- neodymium cobalt manganese oxide Nd<sub>2</sub>CoMnO<sub>6</sub> in #14, (10-1) slab, top layer O, then O, O and Nd<sub>2</sub>CoMn, from the bulk band edges: DFT-HSE06 (remark: 4f levels left out) EA 3.6 eV
- Zn<sub>3</sub>(BO<sub>3</sub>)<sub>2</sub> (trizinc diborate) in #2, (110) slab, top layer ZnO, then Zn<sub>2</sub>O<sub>3</sub>, from the bulk band edges: DFT-r2SCAN EA 3.6 eV
- (101)-oriented MgCdSi<sub>2</sub>P<sub>4</sub> surface in #82, top layer half a layer of P, then Mg, from the bulk band edges: DFT-r2SCAN EA 3.4 eV
- terbium copper antimonide Tb<sub>3</sub>Cu<sub>3</sub>Sb<sub>4</sub> in #220, (110) slab, top layer half a layer of TbCu, then Sb, from the bulk band edges: DFT-r2SCAN (remark: 4f levels left out) EA 3.4 eV
- Cs<sub>2</sub>MoS<sub>4</sub> (caesium tetrathiomolybdate) in #62, (101) slab, top layer 2 S, then Cs, from the bulk band edges: DFT-HSE06 EA 3.4 eV
- Mn2VSbO6 in P21/c, (10-1) surface, ending in half a plane of O over half a plane of O and O, from the bulk band edges: r²SCAN+U EA 4.5 eV
- lithium indium niobium chloride LiInNb<sub>3</sub>Cl<sub>9</sub> in #2, (01-1) slab, top layer Cl, then Cl, Cl and Li, from the bulk band edges: DFT-HSE06 EA 3.8 eV
- lithium niobium oxide Li<sub>5</sub>NbO<sub>5</sub> in #12, (010) slab, top layer Li<sub>5</sub>NbO<sub>5</sub>, then Li<sub>5</sub>NbO<sub>5</sub>, from the bulk band edges: DFT-HSE06 EA 1.9 eV
- (112)-oriented Ni<sub>2</sub>P<sub>2</sub>Se<sub>3</sub>S<sub>3</sub> surface in #1, top layer S (out of PS), then Se, Ni, P (out of PS) and S, from the bulk band edges: DFT-HSE06 EA 3.7 eV
- CrF<sub>5</sub> (chromium(V) fluoride) in #57, (100) slab, top layer F, then 2 F, from the bulk band edges: r²SCAN+U+rVV10 EA 8.2 eV
- CaNi<sub>2</sub>O<sub>3</sub>(O<sub>2</sub>) in #59, (021) slab, top layer 2 O, then O, from the bulk band edges: DFT-r2SCAN EA 5.3 eV
- barium yttrium indium telluride Ba<sub>2</sub>YInTe<sub>5</sub> in #36, (100) slab, top layer Ba<sub>2</sub>YInTe<sub>5</sub>, then Ba<sub>2</sub>YInTe<sub>5</sub>, from the bulk band edges: DFT-HSE06 EA 3.6 eV
- (100)-oriented SrTe<sub>3</sub>O<sub>8</sub> surface in #84, top layer half a layer of O, then Te, from the bulk band edges: DFT-r2SCAN EA 3.6 eV
- BaSeF6 in R-3m, (01-12) surface, ending in F over 2 F, from the bulk band edges: DFT-HSE06 EA 2.6 eV
- calcium tantalum oxide Ca<sub>4</sub>Ta<sub>2</sub>O<sub>9</sub> in #14, (10-3) slab, top layer Ca<sub>2</sub>Ta<sub>2</sub>O<sub>5</sub>, then O, from the bulk band edges: DFT-HSE06 EA 1.6 eV
- (001)-oriented Cu<sub>2</sub>Ga<sub>2</sub>Te<sub>3</sub>Se surface in #5, top layer Cu, then Te, from the bulk band edges: DFT-HSE06 EA 3.8 eV